| formula | method | enthalpy of formation [eV per atom] |
|---|---|---|
| L21 TiCu2Al | MS2 | -0.33 |